According to HSE06 ΔSCF on r2SCAN geometries, an O vacancy defect neighboring a Li-on-Be substitution (VO–LiBe) in bromellite (beryllium oxide) (charge +1, atom: O with 3 Be at 1.58 to 1.60 Å and 1 Li at 1.77 Å, 1.8 Å from the defect) (remark: such values missed their lab check) has an O 1s core-level binding energy shift from the defect-free crystal of -0.37 eV.
According to r2SCAN+rVV10, a surface Al atom (bonded to 5 O; 1.4 Å below the adsorbate-free surface's top heavy atom; one of 2 alike) beside reacted MoCl5 (turned into Cl5HMoO (with OH from the slab, with no bond to the surface)) on hydroxyl-terminated α-Al2O3(0001) at a bridging OH coverage of 15.3 nm⁻² (coverage 0.73 × 10¹⁴ cm⁻²) (remark: other products may be lower) has a d_min(Al–O) of 1.78 Å and an Al-O bond length (max) of 1.91 Å.